First-principles data

According to BEEF-vdW on rev-vdW-DF2 geometries, an ordered monolayer of the carboxylic acid C11H5F17O2 (R-COOH → RCOO* + ½ H2, R = 1H,1H,2H,2H-perfluorodecyl) on bare Al(111) surface (Γ = 2.42 molecules nm⁻², 1/cell) (remark: not checked against measurements; a thicker slab binds a little more weakly) has a ΔE_rxn per molecule (vs uncoated surface + gas, negative if favourable) of -2.43 eV.
At the rev-vdW-DF2 level, an ordered monolayer of the carboxylic acid C8H8O2 (R-COOH → RCOO* + H*, R = benzyl, H* on a surface anion) on bare monoclinic ZrO2(-111) substrate (Γ = 2.25 molecules nm⁻², 1/cell) (remark: not checked against measurements) shows a ΔE_rxn per molecule (vs uncoated surface + gas, negative if favourable) of -2.92 eV and a grafting energy per unit area from the vapour onto the ungrafted surface (negative = favourable) of -6.6 eV/nm².
According to rev-vdW-DF2, an ordered monolayer of the thiol C12H23F3S (R-SH → RS* + ½ H2, R = 12,12,12-trifluorododecyl) on bare Ni(111) surface (Γ = 3.21 molecules nm⁻², 1/cell) (remark: not checked against measurements) has a ΔE_rxn per molecule (vs uncoated surface + gas, negative if favourable) of -2.70 eV, a grafting energy per unit area from the vapour onto the ungrafted surface (negative = favourable) of -8.7 eV/nm² and a φ (uncoated substrate) of 5.38 eV.